Calculated properties

Compound & Space group & Method & Result \\
\hline
ordered Cd0.2Zn0.8S & P3m1 & r2SCAN & mean Bader charge (Cd) 0.92 e; mean Bader charge (Zn) 0.97 e; mean Bader charge (S) -0.96 e \\
Mo2BiF11 & Ibam & r2SCAN+U & mean Bader charge (Bi) 2.39 e; mean Bader charge (Mo) 2.68 e; mean Bader charge (F) -0.71 e \\
VNa6F12 & P-1 & r2SCAN & mean Bader charge (Na) 0.90 e; mean Bader charge (V) 2.63 e; mean Bader charge (F) -0.67 e \\
CoFeAs & P-62m & r2SCAN & mean Bader charge (Fe) 0.66 e; mean Bader charge (Co) -0.02 e; mean Bader charge (As) -0.63 e \\
Pd4RhSr2Sb3 & P-4m2 & r2SCAN & mean Bader charge (Sr) 1.42 e; mean Bader charge (Rh) -0.37 e; mean Bader charge (Pd) -0.60 e; mean Bader charge (Sb) -0.03 e \\
Bi2ZnNaRb2 & Ibam & r2SCAN+rVV10 & mean Bader charge (Rb) 0.70 e; mean Bader charge (Na) 0.77 e; mean Bader charge (Zn) 0.17 e; mean Bader charge (Bi) -1.17 e \\
C15H9F5N2O2SSe & P-1 & r2SCAN+rVV10 & mean Bader charge (F) -0.70 e \\
Mn2Ag3LiO6 & C2/m & r2SCAN+U & mean Bader charge (Li) 0.90 e; mean Bader charge (Ag) 0.55 e; mean Bader charge (Mn) 2.00 e; mean Bader charge (O) -1.09 e \\
Cs5U2S4ICl8 & Immm & r2SCAN+rVV10 & mean Bader charge (Cs) 0.86 e; mean Bader charge (U) 2.23 e; mean Bader charge (S) -0.53 e; mean Bader charge (I) -0.78 e; mean Bader charge (Cl) -0.73 e \\
SrPd4AlSn2 & R-3m & r2SCAN & mean Bader charge (Sr) 1.42 e; mean Bader charge (Pd) -0.98 e; mean Bader charge (Al) 1.83 e; mean Bader charge (Sn) 0.34 e \\
ZnRh5Y2B2 & P4/mbm & r2SCAN & mean Bader charge (Y) 1.69 e; mean Bader charge (Rh) -0.65 e; mean Bader charge (Zn) 0.23 e; mean Bader charge (B) -0.18 e \\
La4RuCu & C2/c & r2SCAN & mean Bader charge (La) 0.94 e; mean Bader charge (Ru) -2.03 e; mean Bader charge (Cu) -1.75 e \\
VSn2Sr3O9 & C2/m & r2SCAN+U & mean Bader charge (Sr) 1.64 e; mean Bader charge (Sn) 2.61 e; mean Bader charge (V) 2.25 e; mean Bader charge (O) -1.37 e \\
AuAg2Sr5 & I4/mcm & r2SCAN & mean Bader charge (Sr) 1.16 e; mean Bader charge (Ag) -1.62 e; mean Bader charge (Au) -2.37 e \\
MnCr4 & I4/m & r2SCAN & mean Bader charge (Cr) 0.03 e; mean Bader charge (Mn) -0.12 e \\
V3B3C & Cmcm & r2SCAN & mean Bader charge (V) 1.36 e; mean Bader charge (B) -0.79 e; mean Bader charge (C) -1.70 e \\
Ru6NbHf5 & Immm & r2SCAN & mean Bader charge (Hf) 1.57 e; mean Bader charge (Nb) 1.14 e; mean Bader charge (Ru) -1.50 e \\
Sn4La3Sr2 & P2_1/c & r2SCAN & mean Bader charge (Sr) 1.36 e; mean Bader charge (La) 1.32 e; mean Bader charge (Sn) -1.67 e \\
K3Rb3Te4Se2 & P-62m & r2SCAN+rVV10 & mean Bader charge (Rb) 0.78 e; mean Bader charge (K) 0.81 e; mean Bader charge (Te) -0.79 e; mean Bader charge (Se) -0.80 e \\
ilmenite-type zinc metatitanate & R-3 & r2SCAN & mean Bader charge (Zn) 1.40 e; mean Bader charge (Ti) 2.31 e; mean Bader charge (O) -1.24 e \\
Bi12PtCl12 & P1 & r2SCAN+rVV10 & mean Bader charge (Bi) 0.76 e; mean Bader charge (Pt) -1.18 e; mean Bader charge (Cl) -0.66 e \\
Zn2Cu3Nb & P4/mmm & r2SCAN & mean Bader charge (Nb) 0.77 e; mean Bader charge (Cu) -0.36 e; mean Bader charge (Zn) 0.15 e \\
InAg6F12 & R-3 & r2SCAN & mean Bader charge (Ag) 1.06 e; mean Bader charge (In) 2.19 e; mean Bader charge (F) -0.71 e \\
ReTb2B6 & Pbam & r2SCAN & mean Bader charge (Tb) 1.60 e; mean Bader charge (Re) 0.25 e; mean Bader charge (B) -0.57 e \\